| Compound | Functional | Remark | Energy relative to the free gas (dissociated and chemisorbed) [eV] |
|---|---|---|---|
| single N2 molecule + free-standing graphene with an N-substituted divacancy (4 rim atoms replaced by N) | RPBE-D3(0) on r²SCAN+rVV10 geometries | r2SCAN+rVV10 missed its lab check on the few such cases measured; one such state, which may not be the lowest | 4.88 |